1. InGaZnO4 (amorphous, low density, 5.24 g/cm³), Zn atom (neighbours O at 1.99, 2.03, 2.08 and 2.09 Å; H at 1.83 Å; nearest metal Zn at 2.93 Å; 1.83 Å from the defect) at interstitial H (charge -1; as H on metal; nearest metals Zn at 1.8 Å, In at 1.9 Å, Zn at 2.7 Å, Ga at 2.7 Å and In at 2.8 Å): LAK ΔSCF on r2SCAN geometries (remark: not checked against measurements; a learned potential made the glass; usually not the lowest form at this charge; includes a lasting rearrangement of the glass; without the cell's charged background, about 0.2 eV higher per unit of positive charge) ΔBE(Zn 2p) relative to the Zn mean in the defect-free film -0.35 eV